Calculated properties

PBEsol on rescaled r²SCAN geometries predicts that a substrate-free layer, 1.76 nm thick, parallel to the (111) plane of rhodium (Rh) (Fm$\bar{3}$m, no. 225) (8 atomic layers, with 8 F atoms/nm² adsorbed in an ordered layer on the top face, 300 K, current along [1-21]) (remark: not checked against measurements) has a ballistic conductance divided by width (G$_b$/W) of 37.1 G₀/nm, an area-specific ballistic conductance G$_{bal}$/A of 1.65 ×10¹⁵ S/m², a per-area ballistic conductance ratio (G/A)/(G/A)_bulk of 0.709 and a bulk-normalized conductivity (CRTA, same τ as bulk) of 0.516.